DFT results

## an extra Ni atom in organosilicate glass (SiCOH) with CH2 as a quarter of its bridges, charge 0, mean over cells
DD-PBE0 on r2SCAN geometries results
remark: not checked against measurements; the glass is a bond-switching model
energy barrier to migrate 10 Å from the most stable site: 1.55 eV